Simulation summary

transition-state theory on rev-vdW-DF2//r²SCAN+rVV10 predicts that tetrakis(dimethylamido)hafnium adsorbed on a full inhibitor layer of 1-hexyne (bound by BuCCH → C6H9* + ½ H2; 5.4 per nm²) on clean W(110) (1.48 nm² cell, gas at 10 Pa) (remark: not checked against measurements; with estimated vibrations) has a log10 of the equilibrium fractional coverage by the intact molecule, ignoring reactions (250 °C) of -10.8. transition-state theory on optB88-vdW//r²SCAN+rVV10 predicts that MoO2Cl2 adsorbed on a full inhibitor layer of pivalic acid (bound by tBuCOOH + OH* → C5H9O2* + H2O; 2.8 per nm²), less one molecule per cell, on amorphous SiO2 film surface with an areal OH density of 4.1/nm² (1.45 nm² cell, gas at 10 Pa) (remark: not checked against measurements; one patch of a glass that a learned potential made; the slab has a lower form; with estimated vibrations) has a log10 of the equilibrium fractional coverage by the intact molecule, ignoring reactions (400 °C) of -8.6. transition-state theory on rev-vdW-DF2//r²SCAN+rVV10 gives GeH4 adsorbed on amorphous Si3N4 with 4.3 NH2 and 4.3 NH per nm² (1.16 nm² cell, gas at 10 Pa) (remark: not checked against measurements; one patch of a glass that a learned potential made; the slab has a lower form) a log10 of the equilibrium fractional coverage by the intact molecule, ignoring reactions (250 °C) of -8.3. transition-state theory on optB88-vdW//r²SCAN+rVV10 predicts that trimethylamine adsorbed on clean Ru(0001) (1.01 nm² cell, gas at 10 Pa) (remark: not checked against measurements) has a log10 of the equilibrium fractional coverage by the intact molecule, ignoring reactions (250 °C) of -0.7. transition-state theory on HSE06-D3(BJ)//r²SCAN+rVV10 predicts that MoCl5 adsorbed on a full inhibitor layer of acetylacetone (enol) (bound by Hacac + OH* → C5H7O2* + H2O; 3.6 per nm²), less one molecule per cell, on amorphous Al2O3 with 7.2 OH per nm² (1.11 nm² cell, gas at 10 Pa) (remark: not checked against measurements; a better pose may have been missed; one patch of a glass that a learned potential made; the adsorbed precursor has a lower state, perhaps behind a barrier; the slab has a lower form; with estimated vibrations) has a log10 of the equilibrium fractional coverage by the intact molecule, ignoring reactions (400 °C) of -8.0. transition-state theory on r²SCAN+rVV10 gives HfCl4 adsorbed on a full inhibitor layer of butylphosphonic acid (bound by BuPO3H2 → PC4H10O3* + ½ H2; 5.4 per nm²) on clean Cu(111) (1.48 nm² cell, gas at 10 Pa) (remark: not checked against measurements; with estimated vibrations) a log10 of the equilibrium fractional coverage by the intact molecule, ignoring reactions (250 °C) of -10.4.